compound, symmetry, case, method, result
Zn2GeTe4, I-42m, "+1.5% strain along [100], no Poisson relaxation", HSE06 hybrid DFT, ⟨d_NN⟩ 2.623 Å; shortest bond length from Zn to its first coordination sphere 2.674 Å; longest Zn bond length in the first coordination shell 2.676 Å
LaCu2Ag3, P6/mmm, at the lattice parameters of LaPt2Ag3, r2SCAN meta-GGA, ⟨d_NN⟩ 2.822 Å; mean bond length between the Cu site and its 12 nearest neighbours 2.976 Å